DFT results

amorphous In-Ga-Zn oxide (In:Ga:Zn = 2:1:1), In atom (bonded to 6 O; 3.87 Å from the defect) at an O vacancy with one H 2.1 Å away (charge -1; as H on metal; the missing O was bonded to 2 In and 1 Ga; the metals nearest to the vacant site are Ga at 1.5 Å, In at 1.7 Å, In at 2.3 Å, Ga at 3.8 Å and In at 3.9 Å) by HSE06 on r2SCAN geometries (remark: such values missed their lab check, which had only other elements; a learned potential made the glass; metals trap two of the electrons, and in HSE06 such forms are almost never as stable as charge +1) => ¹¹⁵In NMR quadrupolar coupling parameter C_Q 146 MHz
amorphous In-Ga-Zn oxide (In:Ga:Zn = 5:1:3), In atom (bonded to 5 O at 2.08 to 2.22 Å), defect-free, quenched sample 6 by HSE06 on r2SCAN geometries (remark: such values missed their lab check, which had only other elements; a learned potential made the glass) => ¹¹⁵In NMR quadrupolar coupling parameter C_Q 113 MHz
a-InGaO (In:Ga = 3:1), In atom (bonded to 5 O at 2.05 to 2.21 Å), quenched sample no. 6, free of defects by r2SCAN meta-GGA (remark: such values missed their lab check, which had only other elements; a learned potential made the glass) => ¹¹⁵In NMR quadrupolar coupling parameter C_Q 239 MHz, EFG asymmetry parameter η 0.50
a-InZnO (In:Zn = 2:1), In atom (bonded to 5 O and 1 H; to 6 O without the defect; 1.95 Å from the defect) at an O vacancy holding one H (charge +1; as H on metal; the missing O was bonded to 3 In; nearest metals In at 2.1 Å, In at 2.2 Å, In at 2.5 Å, Zn at 3.1 Å and Zn at 3.1 Å) by r2SCAN meta-GGA (remark: such values missed their lab check, which had only other elements; a learned potential made the glass) => ¹¹⁵In NMR quadrupolar coupling parameter C_Q -251 MHz, EFG asymmetry parameter η 0.50
amorphous In-Ga-Zn oxide (In:Ga:Zn = 3:1:2), In atom (bonded to 6 O; 3.49 Å from the defect) at an O vacancy with one H 3.6 Å away (charge -1; as H on metal; the missing O was bonded to 3 In and 1 Ga; the metals nearest to the vacant site are Zn at 1.5 Å, Ga at 1.6 Å, In at 2.5 Å, Zn at 2.8 Å and Zn at 3.5 Å) by r2SCAN meta-GGA (remark: such values missed their lab check, which had only other elements; a learned potential made the glass; it may ionize in a larger cell; metals trap two of the electrons, and in HSE06 such forms are almost never as stable as charge +1) => ¹¹⁵In NMR quadrupolar coupling parameter C_Q -374 MHz, EFG asymmetry parameter η 0.44
amorphous InGaZnO4 of low density (5.53 g/cm³), In atom (with a share of the trapped electrons; neighbours O at 2.09, 2.10 and 2.18 Å; nearest metal In at 2.81 Å; 2.47 Å from the defect) at an O vacancy holding one H (charge -1; as H on metal; the missing O was bonded to 3 In and 1 Zn; nearest metals Zn at 2.1 Å, In at 2.3 Å, In at 2.5 Å, In at 2.5 Å and In at 2.8 Å) by HSE06 on r2SCAN geometries (remark: such values missed their lab check, which had only other elements; a learned potential made the glass; it may ionize in a larger cell; metals trap two of the electrons, and in HSE06 such forms are almost never as stable as charge +1) => ¹¹⁵In NMR quadrupolar coupling parameter C_Q 307 MHz, EFG asymmetry parameter η 0.51
amorphous In-Ga-Zn-O (In:Ga:Zn = 2:1:2), In atom (bonded to 4 O at 2.00 to 2.10 Å) (the lower in coupling of 2 such), quenched sample no. 6, free of defects by HSE06 on r2SCAN geometries (remark: such values missed their lab check, which had only other elements; a learned potential made the glass) => ¹¹⁵In NMR quadrupolar coupling parameter C_Q -263 MHz
a-InZnO (In:Zn = 1:2), In atom (bonded to 5 O; 3.21 Å from the defect) at interstitial H (charge -1; as a hydroxyl; nearest metals Zn at 2.3 Å, Zn at 2.4 Å, In at 2.8 Å, Zn at 3.0 Å and In at 3.0 Å) by r2SCAN meta-GGA (remark: such values missed their lab check, which had only other elements; a learned potential made the glass; it may ionize in a larger cell; metals trap two of the electrons, and in HSE06 such forms are almost never as stable as charge +1) => ¹¹⁵In NMR quadrupolar coupling parameter C_Q 252 MHz, EFG asymmetry parameter η 0.80
a-InGaO (In:Ga = 2:1), In atom (bonded to 6 O at 2.15 to 2.52 Å), quenched sample no. 3, free of defects by HSE06 on r2SCAN geometries (remark: such values missed their lab check, which had only other elements; a learned potential made the glass; the sign means little, as η is near 1) => ¹¹⁵In NMR quadrupolar coupling parameter C_Q 143 MHz
amorphous In-Ga-Zn-O (In:Ga:Zn = 2:3:1), In atom (bonded to 5 O; to 6 O without the defect; 3.58 Å from the defect) at interstitial H (charge -1; as a hydroxyl; nearest metals Zn at 2.4 Å, Ga at 2.6 Å, In at 2.7 Å, In at 2.8 Å and Ga at 3.0 Å) by LAK on r2SCAN geometries (remark: such values missed their lab check, which had only other elements; a learned potential made the glass; it may ionize in a larger cell; metals trap two of the electrons, and in HSE06 such forms are almost never as stable as charge +1) => ¹¹⁵In NMR quadrupolar coupling parameter C_Q -309 MHz
amorphous form of In2O3, In atom (bonded to 6 O at 2.09 to 2.25 Å), quenched sample no. 7, free of defects by HSE06 on r2SCAN geometries (remark: such values missed their lab check, which had only other elements; a learned potential made the glass) => ¹¹⁵In NMR quadrupolar coupling parameter C_Q -123 MHz
amorphous In-Ga-Zn-O (In:Ga:Zn = 3:2:1), In atom (bonded to 5 O; 3.47 Å from the defect) at interstitial H (charge +1; as a hydroxyl; nearest metals Ga at 2.2 Å, Ga at 2.4 Å, Zn at 2.5 Å, In at 3.0 Å and In at 3.0 Å) by LAK on r2SCAN geometries (remark: such values missed their lab check, which had only other elements; a learned potential made the glass; the sign means little, as η is near 1) => ¹¹⁵In NMR quadrupolar coupling parameter C_Q 189 MHz
a-InZnO (In:Zn = 1:3), In atom (bonded to 5 O; 2.85 Å from the defect) at interstitial H (charge +1; as a hydroxyl; nearest metals Zn at 2.4 Å, Zn at 2.5 Å, In at 2.6 Å, In at 2.9 Å and Zn at 2.9 Å) by HSE06 on r2SCAN geometries (remark: such values missed their lab check, which had only other elements; a learned potential made the glass; includes a lasting rearrangement of the glass) => ¹¹⁵In NMR quadrupolar coupling parameter C_Q 260 MHz
amorphous In-Ga-Zn oxide (In:Ga:Zn = 4:1:1), In atom (with a share of the trapped electrons; neighbours O at 2.10, 2.12, 2.21 and 2.25 Å; H at 2.35 Å; nearest metal In at 2.99 Å; 1.93 Å from the defect) at an O vacancy with one H 2.5 Å away (charge -1; as H on metal; the missing O was bonded to 4 In; the metals nearest to the vacant site are In at 1.9 Å, In at 2.0 Å, In at 2.0 Å, In at 2.4 Å and In at 3.7 Å) by HSE06 on r2SCAN geometries (remark: such values missed their lab check, which had only other elements; a learned potential made the glass; the structure isn't a minimum in HSE06; it may ionize in a larger cell; metals trap two of the electrons, and in HSE06 such forms are almost never as stable as charge +1; includes a lasting rearrangement of the glass) => ¹¹⁵In NMR quadrupolar coupling parameter C_Q -216 MHz, EFG asymmetry parameter η 0.45
amorphous In-Ga oxide (In:Ga = 1:1), In atom (bonded to 5 O; 3.78 Å from the defect) at interstitial H (charge +1; as a hydroxyl; nearest metals Ga at 2.5 Å, In at 2.6 Å, In at 2.9 Å, Ga at 3.1 Å and Ga at 3.2 Å) by r2SCAN meta-GGA (remark: such values missed their lab check, which had only other elements; a learned potential made the glass) => ¹¹⁵In NMR quadrupolar coupling parameter C_Q -139 MHz, EFG asymmetry parameter η 0.28
amorphous In-Ga-Zn-O (In:Ga:Zn = 3:1:1), In atom (bonded to 5 O at 2.05 to 2.34 Å), quenched sample no. 5, free of defects by r2SCAN meta-GGA (remark: such values missed their lab check, which had only other elements; a learned potential made the glass) => ¹¹⁵In NMR quadrupolar coupling parameter C_Q 255 MHz, EFG asymmetry parameter η 0.82